First-principles data

Task: estimate the optB86b-vdW result for MgScRu (P-62m, No. 189).
Answer: V/N 17.6 A^3/atom

Q: What does SG4 give for ordered Ga0.5Al1.5PBi (R3m, No. 160)?
A: The V/N is 25.4 A^3/atom.

Task: estimate the r2SCAN+D3(BJ)-ATM result for ZrNbWPd (Immm, No. 71) (+1% [010] uniaxial strain).
Answer: V/N 17.3 A^3/atom

Q: What does HSE give for Ba4LiAg3P4 (Imm2, No. 44)?
A: The V/N is 26.0 A^3/atom.